Simulation summary

[RPBE//r2SCAN+rVV10] fluorine-terminated m-ZrO2(-111) with a F surface density of 18.0 nm⁻², reaction Zr* + 4 F* + SiCl4(g) → Zr vacancy + ZrF3Cl(g) + SiFCl3(g) at a top Zr atom (originally bonded to already come out onto the surface, 6.4 Å from its site, and has 6 F), rebuilt surface geometry, in-plane cell area 1.33 nm² (remark: r2SCAN+rVV10 missed its lab check on which materials etch; the surface has many rebuilt forms, and lower ones may exist; the surface is metastable, as it has a lower form): total reaction energy per atom removed = 0.67 eV
[DD-RSH-CAM] ZB gallium arsenide, Mg_i center: distance between Mg and its nearest neighbor As in the +2 charge state = 2.52 angstrom, distance between Mg and its nearest neighbor As in the +1 charge state = 2.54 angstrom
[LAK on r2SCAN geometries] amorphous In-Ga-Zn-O (In:Ga:Zn = 1:3:2), Zn atom (bonded to 4 O; 3.96 Å from the defect) at an O vacancy (charge 0; the missing O was bonded to 3 Ga; nearest metals Ga at 1.4 Å, Ga at 1.7 Å, Ga at 1.9 Å, Zn at 3.5 Å and Zn at 3.5 Å) (remark: such values missed their lab check; a learned potential made the glass): nuclear quadrupole coupling constant C_Q of ⁶⁷Zn = -11.8 MHz
[BEEF-vdW on rev-vdW-DF2 geometries] pristine Co(0001), ordered monolayer of the thiol C11H24OS (R-SH → RS* + ½ H2, R = 11-hydroxyundecyl), surface density 3.81 molecules per nm², 1 in each cell (remark: this kind of calculation missed its lab check; such changes were mostly too negative): ΔWF upon coating = -2.51 eV
[r2SCAN-D4//ωB97X-D3(BJ)] silyl-transfer reaction YCl3 + Si2H6 → Y(SiH3)Cl2 + SiH3Cl in the gas phase (remark: not checked against measurements; the saddle lies below the separated products): singlet TS enthalpy relative to isolated reactants (T = 298 K) = 93.1 kJ/mol
[HSE06 ΔSCF on r2SCAN geometries] amorphous In-Ga oxide (In:Ga = 3:1), O atom (of a hydroxyl; neighbours Ga at 1.86 Å (which has 4 O), In at 2.19 Å (6 O); H at 0.992 Å; 0.99 Å from the defect) at an O vacancy holding two H (charge +2; as one H on metal and a hydroxyl; the missing O was bonded to 1 In and 2 Ga; nearest metals Ga at 1.7 Å, Ga at 2.2 Å, In at 2.4 Å, In at 3.2 Å and Ga at 3.4 Å) (remark: a learned potential made the glass; includes a lasting rearrangement of the glass; without the cell's charged background, about 0.2 eV higher per unit of positive charge): O 1s BE shift vs. mean O BE of the defect-free film = 1.71 eV
[ωB97M-V//ωB97X-D3(BJ)] gaseous RhCl(CO)2, name: dicarbonylchlororhodium: Rh 4d contribution to the orbital from which the electron is removed in vertical ionisation = 78 %, Rh 5s contribution to the orbital from which the electron is removed in vertical ionisation = 11 %, Cl 3p contribution to the orbital from which the electron is removed in vertical ionisation = 6 %, RMS radius of the orbital vacated by vertical ionization = 1.2 angstrom
[rev-vdW-DF2] SiClN(CH3)2 adsorbed on NiSi(111) exposing both Ni and Si atoms (remark: the surface itself rearranges): shortest adsorbate-to-substrate N–Si bond distance = 1.95 angstrom, shortest bond from adsorbate Si to surface Si = 2.37 angstrom, shortest adsorbate-to-substrate Si–Ni bond distance = 2.45 angstrom, maximum C-N bond length within the adsorbate = 1.50 angstrom, intra-adsorbate N–Si bond length = 1.96 angstrom, intra-adsorbate Si–Cl bond length = 2.12 angstrom
[DFT-r2SCAN] Be-doped wurtzite AlN with 6.25% cation substitution and compensating N vacancies on 2.08% of N sites, 0 GPa, Al45Be3N47 quasirandom supercell, single configuration: v_L along c at constant D = 10.97 km/s
[r2SCAN ΔSCF on r2SCAN+rVV10 geometries] gaseous tris(dimethylamino)arsine (As(NMe2)3), As atom (bonded to 3 N), single molecule in vacuum (remark: its lab check passed, but lacked some of these elements): As 3d5/2 binding energy shift relative to As bonded to 3 H in gas-phase AsH3 = -0.84 eV, As 3d5/2 initial-state shift vs. As bound to 3 H in AsH3(g) = 0.27 eV, core-hole screening part of the As 3d5/2 CLS relative to As coordinated to 3 H in an isolated AsH3 molecule = -1.11 eV
[rev-vdW-DF2] reaction Al(dmap)Cl* → Al(dmap)* + Cl* on Al-terminated θ-CuAl2(001), dmap: 1-dimethylamino-2-propoxide (remark: this method puts whole depositions too far uphill): surface reaction energy ΔE, each adsorbate in its own cell = 0.38 eV
[LAK on r2SCAN geometries] amorphous In-Ga-Zn-O (In:Ga:Zn = 10:1:1), O atom (bonded to 2 In, 1 Ga and 1 Zn at 1.95 to 2.33 Å), non-defective cell, melt-quench realization 2 (remark: such values missed their lab check; a learned potential made the glass): C_Q(¹⁷O) = 2.60 MHz
[a collision-limit estimate on PBE0-D3(BJ)] gas-phase reaction AsMe3 → AsMe2 + Me (remark: not checked against measurements): log10 k_∞ (s⁻¹), upper bound, 200 °C = -10.6, log10 k_∞ (s⁻¹), upper bound, 300 °C = -5.5, log10 k_∞ (s⁻¹), upper bound, 400 °C = -1.9
[DFT-HSE06] IGZO (InGaZnO4) [#10], V_O–Al_Ga pair, with an ordered cation distribution, O site with local environment 1 Ga + 3 In, mean neighbour distance 2.15 Å, net spin moment 1 μB when the charge is +1 and 0 μB when it is 0, in a metastable geometry when it is 0 (remark: one charge is never the lowest (negative U); the pair isn't bound at some charges; such energies were too low in their lab check): vertical photoionization energy for electron emission from charge state 0 = 1.15 eV, photon energy of vertical emission on hole capture at charge 0, if radiative = 1.87 eV
[B3LYP-D4/C-PCM with no outer waters] [IrCl5(H2O)]²⁻(aq), octahedral, spin multiplicity 1: highest normal-mode frequency (harmonic) = 3737 cm-1
[r2SCAN+rVV10] β-Si3N4 (0001) surface without adsorbates, surface N atom (bonded to 2 Si, and to Hf of the adsorbate; 0.3 Å below the adsorbate-free surface's top heavy atom) beside the adsorbed product of the step Hf(NEtMe)4 → Hf(NEtMe)3* + NEtMe*, coverage 0.67 × 10¹⁴ cm⁻² (remark: the surface is metastable, as it has a lower form; the product may have lower forms): minimum N–Si bond length = 1.75 angstrom, d_max(N–Si) = 1.76 angstrom, N–Hf bond length to the adsorbate = 1.98 angstrom